Calculated properties

low-density non-crystalline InGaZnO4 (mass density 4.75 g/cm³), O vacancy holding one H (charge 0; as H on metal; the missing O was bonded to 1 In, 1 Ga and 1 Zn; nearest metals Zn at 1.7 Å, Ga at 1.9 Å, In at 2.8 Å, Ga at 3.2 Å and Zn at 3.7 Å) / r²SCAN (remark: not checked against measurements; a learned potential made the glass; it may ionize in a larger cell; this form is never the stable one in HSE06) / overall ESR hyperfine broadening from In, Ga and H nuclei (standard deviation σ): 442.8 mT / standard deviation σ of the entire In, Ga and H hyperfine pattern in ESR after removing the nucleus with the largest contribution: 49.9 mT / fractional spin participation ratio in a supercell of approximately 170 atoms: 0.045
non-crystalline In–Ga–Zn oxide with [In]:[Ga]:[Zn] = 1:1:2, O vacancy holding one H (charge 0; as H on metal; the missing O was bonded to 2 Ga and 1 Zn; nearest metals Ga at 1.9 Å, Zn at 2.5 Å, Ga at 2.7 Å, Zn at 3.1 Å and Zn at 3.2 Å) / HSE06 on r²SCAN geometries (remark: not checked against measurements; a learned potential made the glass; this form is never the stable one in HSE06) / overall ESR hyperfine broadening from In, Ga and H nuclei (standard deviation σ): 84.7 mT / standard deviation σ of the entire In, Ga and H hyperfine pattern in ESR after removing the nucleus with the largest contribution: 5.5 mT / fractional spin participation ratio in a supercell of approximately 160 atoms: 0.026
amorphous In-Ga-Zn oxide (In:Ga:Zn = 3:1:1), O vacancy (charge +1; the missing O was bonded to 3 In and 1 Zn; nearest metals In at 2.1 Å, In at 2.3 Å, Zn at 2.6 Å, In at 2.7 Å and Zn at 2.9 Å) / r²SCAN (remark: not checked against measurements; a learned potential made the glass; it may ionize in a larger cell; this form is never the stable one in HSE06) / overall ESR hyperfine broadening from In, Ga and H nuclei (standard deviation σ): 184.4 mT / standard deviation σ of the entire In, Ga and H hyperfine pattern in ESR after removing the nucleus with the largest contribution: 116.8 mT / fractional spin participation ratio in a supercell of approximately 170 atoms: 0.170
amorphous Ga-Zn oxide (Ga:Zn = 1:2), interstitial H (charge 0; as H on metal; nearest metals Zn at 1.7 Å, Zn at 1.9 Å, Ga at 2.9 Å, Zn at 3.6 Å and Ga at 3.7 Å) / HSE06 on r²SCAN geometries (remark: not checked against measurements; a learned potential made the glass; the structure isn't a minimum in HSE06; this form is never the stable one in HSE06) / overall ESR hyperfine broadening from In, Ga and H nuclei (standard deviation σ): 14.3 mT / standard deviation σ of the entire In, Ga and H hyperfine pattern in ESR after removing the nucleus with the largest contribution: 0.7 mT / fractional spin participation ratio in a supercell of approximately 160 atoms: 0.045
non-crystalline In–Ga–Zn oxide with [In]:[Ga]:[Zn] = 1:2:1, O vacancy (charge +1) / r²SCAN (remark: not checked against measurements; a learned potential made the glass; such forms are almost never the stable ones; some sites may ionize in a larger cell; some sites aren't minima in HSE06) / site-averaged root-mean-square width of the overall ESR hyperfine envelope from In, Ga and H nuclei (33 sites): 191.1 mT / rms width of the whole ESR spectrum from In, Ga and H hyperfine splittings (smallest of 33 sites): 24.6 mT / total In, Ga and H hyperfine broadening of the ESR signal (1σ), highest of 33 sites: 712.6 mT / 1σ scatter over 33 sites in the square root of the second central moment of the full ESR spectrum from In, Ga and H hyperfine splittings: 182.1 mT